Computed values

At the DFT (PBEsol) level, Mn$_{3}$OF$_{5}$ in No. 2 (+4.5% biaxial strain parallel to (001)) (remark: not the ground state) shows a net magnetic moment μ of 1.56 μ_B/atom. According to rSCAN, IrCo in P63/mmc (remark: not the ground state) has a net magnetic moment μ of 1.33 μ_B/atom. According to TPSS, PbFe2SnO6 in R3 has a net magnetic moment μ of 0.00 μ_B/atom. At the DFT (PBEsol) level, tau-MnAl in No. 123 shows a net magnetic moment μ of 1.16 μ_B/atom. According to DFT (PBEsol), CuMnSb in No. 119 (+0.75% biaxial strain parallel to (110)) has a net magnetic moment μ of 0.00 μ_B/atom. At the DFT (PBE) level, NbTi$_{2}$SnO$_{8}$ in No. 44 shows a net magnetic moment μ of 0.02 μ_B/atom. According to DFT-LDA, Co3Pd in P4/mmm has a net magnetic moment μ of 1.34 μ_B/atom. At the HSE03 level, Cr$_{3}$SnO$_{8}$ in No. 12 (pressure: 9 GPa) shows a net magnetic moment μ of 0.50 μ_B/atom. At the vdW-DF-cx level, a nanosheet of VSnSe$_{4}$ (remark: doubtful) shows a net magnetic moment μ of 0.15 μ_B/atom. At the r2SCAN+rVV10 level, Ruddlesden-Popper Sr$_{2}$MnO$_{4}$ shows a net magnetic moment μ of 0.00 μ_B/atom. According to BLYP, Fe$_{2}$PtPd in No. 47 (fixed Fe$_{2}$PtNi cell) has a net magnetic moment μ of 1.56 μ_B/atom. At the WC level, Cr$_{3}$MnS$_{4}$ in No. 10 (remark: not the ground state) shows a net magnetic moment μ of 1.25 μ_B/atom. At the DFT-LDA level, Pt$_{3}$Fe$_{3}$Co$_{2}$ in No. 115 (fixed Mn$_{3}$Fe$_{3}$Co$_{2}$ cell) shows a net magnetic moment μ of 1.11 μ_B/atom. At the revTPSS level, FeCo2Pt in P2/m shows a net magnetic moment μ of 1.64 μ_B/atom. At the MS2 level, NiMn$_{2}$SnO$_{6}$ in No. 146 (+3% biaxial strain in (0001), no Poisson relaxation) shows a net magnetic moment μ of 0.60 μ_B/atom. According to r2SCAN+rVV10, SbVTe$_{4}$ in No. 187 has a net magnetic moment μ of 0.18 μ_B/atom. According to WC, CoAgAl$_{2}$ in No. 123 (-2% biaxial strain parallel to (001)) has a net magnetic moment μ of 0.11 μ_B/atom. At the DFT (PBE) level, FePd$_{2}$Pt in No. 69 (alternating spin-up and spin-down (100) planes) shows a net magnetic moment μ of 0.00 μ_B/atom. At the DFT (PBE) level, CrTaN$_{2}$ in No. 123 (alternating spin-up and spin-down (110) planes) shows a net magnetic moment μ of 0.00 μ_B/atom. At the r2SCAN+rVV10 level, VSnS2Se2 in P3m1 (-0.8% biaxial strain in the (0001) plane) shows a net magnetic moment μ of 0.17 μ_B/atom. According to DFT (r2SCAN), Ir$_{2}$Co$_{3}$ in No. 71 (-2.25% biaxial strain in (001), no Poisson relaxation) has a net magnetic moment μ of 1.19 μ_B/atom. According to DFT (PBEsol), HfTiV$_{2}$O$_{8}$ in No. 21 (-0.5% biaxial strain parallel to (010)) has a net magnetic moment μ of 0.16 μ_B/atom. According to DFT (PBE), ScBi$_{2}$FeO$_{6}$ in No. 146 (+2% biaxial strain parallel to (0001)) has a net magnetic moment μ of 0.50 μ_B/atom. At the DFT (PBE) level, IrCo$_{2}$NiAl$_{4}$ in No. 47 (-1.5% biaxial strain parallel to (001)) shows a net magnetic moment μ of 0.07 μ_B/atom. According to PBE+U, MnFe2Ga3O9 in Cmcm has a net magnetic moment μ of 0.00 μ_B/atom. According to hybrid DFT (HSE06), a nanosheet of CoNiO$_{4}$ (uniaxial strain of -1% parallel to the shortest primitive vector) has a net magnetic moment μ of 0.17 μ_B/atom. According to hybrid DFT (HSE06), K$_{3}$NaCrCl$_{6}$ in No. 166 (pressure: 4 GPa) has a net magnetic moment μ of 0.36 μ_B/atom. According to r2SCAN+rVV10, H2NiO2 in P-3m1 (+1.5% biaxial strain in the (0001) plane, other dimensions held) has a net magnetic moment μ of 0.40 μ_B/atom. According to PBE+U, K$_{2}$CrAuF$_{8}$ in No. 71 has a net magnetic moment μ of 0.25 μ_B/atom. According to DFT (PBE), MnCo$_{3}$Ge$_{2}$ in No. 62 has a net magnetic moment μ of 0.99 μ_B/atom. At the optB88-vdW level, TiCo$_{2}$Ni in No. 123 shows a net magnetic moment μ of 0.36 μ_B/atom. At the DFT (PBE) level, RuIr$_{2}$VO$_{8}$ in No. 35 shows a net magnetic moment μ of 0.06 μ_B/atom.